Simulation summary

Calculations on a (010) slab of TiPdSi2 in #11 (t_film = 7.0 Å) with LDA yield a work function of 4.55 eV.
Calculations on a (010) slab of CuSn4 in #68 (t_film = 18.1 Å) with GGA-PBE yield a work function of 4.00 eV.
Experiment gives NbSi2 (P6222) a work function of 4.2 eV. With GGA-PBEsol, we obtain for a (100) slab of C11b niobium disilicide (t_film = 4.9 Å) a work function of 4.16 eV.
Calculations on the (10-11) surface of SrAl2Si2 in P-3m1 (13.1 Å film) with GGA-PBE yield a work function of 4.12 eV.
With GGA-PBEsol, we obtain for a (10-11) slab of GeSb2Te4 (GST-124) in #166 (t_film = 7.3 Å) a work function of 4.57 eV.
Experiment gives Fe (bcc, Im-3m) a work function of 4.81 eV (single crystal, (111) face, photoemission). With GGA-PBEsol, we obtain for a (111) slab of Fe (elemental iron) in #225 (t_film = 5.9 Å) a work function of 5.27 eV.
With GGA-PBEsol, we obtain for a (001) film of MgCuAl2 (about 7 Å thick, with Zn for the outermost Al) a work function of 4.09 eV.
Calculations on a two-dimensional structure of NbW3S5Se3 in #8 (1L nanosheet) with PBE+D3(BJ) (remark: doubtful) yield a work function of 5.43 eV.
With LDA, we obtain for the (100) surface of CoNi2Si6 in Immm (5.7 Å film) a work function of 5.02 eV.
With GGA-PBE, we obtain for a (010) slab of ordered W0.75Mo0.25Si2 in #71 (t_film = 11.8 Å) a work function of 4.47 eV.
With r²SCAN, we obtain for a (11-20) slab of CoCu in #187 (t_film = 6.1 Å) a work function of 4.54 eV.
With r²SCAN, we obtain for a (110) film of CoFe (about 12 Å thick, with Ti for the outermost Fe) (remark: doubtful) a work function of 4.29 eV.